Simulation summary

Crystal & Space group & Case & Method & Result \\
\hline
BaAuSb & P6$_3$/mmc & (10$\bar{1}$3) surface & r²SCAN & workfunction 2.76 eV \\
ScHf2N3 & P-3m1 & - & r²SCAN+rVV10 & formation energy from the elements -2.12 eV atom⁻¹ \\